compound & space group & system & theory & result \\
\hline
Y4Zn4AlPb & P4/m & -2.4% biaxial strain in the (100) plane, other dimensions held & r²SCAN & density of states within about 0.2 eV of the Fermi energy 0.559 states/eV per atom; strain energy 14.70 meV per atom; ⟨σ$_∥$⟩ (tension positive) -4.595 GPa \\
KCaNb2O6 & Cmmm & +1.5% shear strain between [010] and [001] & BEEF-vdW & density of states within about 0.2 eV of the Fermi energy 0.189 states/eV per atom \\
MgCo$_2$Sn & P4/mmm, No. 123 & - & N12-SX & density of states within about 0.2 eV of the Fermi energy 0.159 states/eV per atom; average electron speed at the Fermi level 9.539 10⁵ m/s \\
SrNiRuGe$_2$ & I$\bar{4}$m2, No. 119 & +1.6% biaxial strain in the (100) plane & HSE & density of states within about 0.2 eV of the Fermi energy 0.214 states/eV per atom \\
Hf$_2$TaSe$_6$ & R$\bar{3}$, No. 148 & +0.8% biaxial strain in the (0001) plane & rev-vdW-DF2 & density of states within about 0.2 eV of the Fermi energy 0.419 states/eV per atom; strain energy 1.319 meV per atom; ⟨σ$_∥$⟩ (tension positive) 1.132 GPa \\
MgIrRhAl & F-43m & +3% biaxial strain in the (001) plane, other dimensions held & r²SCAN & density of states within about 0.2 eV of the Fermi energy 0.264 states/eV per atom; average electron speed at the Fermi level 9.447 10⁵ m/s; strain energy 32.02 meV per atom; ⟨σ$_∥$⟩ (tension positive) 11.64 GPa \\
PtPdNi$_5$ & Imm2, No. 44 & on the lattice of CoPdNi5 & GGA-PBEsol & density of states within about 0.2 eV of the Fermi energy 1.542 states/eV per atom; degree of spin polarisation around E$_F$ -67.88 %; maximum local spin moment 0.664 μ_B \\
AlNi & C2/m, No. 12 & +3% biaxial strain in the (001) plane & r²SCAN & density of states within about 0.2 eV of the Fermi energy 0.428 states/eV per atom; strain energy 21.13 meV per atom; ⟨σ$_∥$⟩ (tension positive) 8.602 GPa \\
SnGe$_9$ & I$\bar{4}$m2, No. 119 & - & r²SCAN & density of states within about 0.2 eV of the Fermi energy 0.012 states/eV per atom \\
HfWSe$_4$ & P2/m, No. 10 & - & rVV10 & density of states within about 0.2 eV of the Fermi energy 0.567 states/eV per atom; G$_{VRH}$ 26.34 GPa; Young's modulus (Voigt–Reuss–Hill average) 64.99 GPa; Poisson's ratio from the Hill-averaged bulk and shear moduli 0.233 \\
TaPd$_7$ & I4/mmm, No. 139 & - & GGA-PBEsol & density of states within about 0.2 eV of the Fermi energy 0.473 states/eV per atom \\
LaIrSbO$_6$ & P312, No. 149 & -1.5% biaxial strain in the (0001) plane & GGA-PBEsol & density of states within about 0.2 eV of the Fermi energy 0.558 states/eV per atom; degree of spin polarisation around E$_F$ -78.65 %; maximum local spin moment 0.619 μ_B; strain energy 5.023 meV per atom; ⟨σ$_∥$⟩ (tension positive) -3.677 GPa \\